PBEsol predicts that an atomically thin sheet of S₅Te₃W₄ (remark: doubtful) has an E_vac − EF of 5.10 eV.

r2SCAN gives the (10-11) surface of Ca2P (R-3m) (3.5 Å film) an E_vac − EF of 2.95 eV.

PBEsol predicts that the (010) surface of ZrTiSi2 (Pmc21) (10.4 Å film) has an E_vac − EF of 3.52 eV.

PBE gives a C54 Si₂Ti(100) slab (4.8 Å thin film) an E_vac − EF of 3.89 eV. As measured, Si2Ti (Fddd) has a work function of 3.95 eV.